Simulation summary

When chemisorbed O on 1 ML of Co on Cu-covered Ni(111) strained by -2% is calculated with r2SCAN (VASP, free layers: 2, k points: 12, layers: 4), the O adsorption energy at 1/4 ML coverage is -2.75 eV and the work function change at 1/4 ML is 0.01 eV.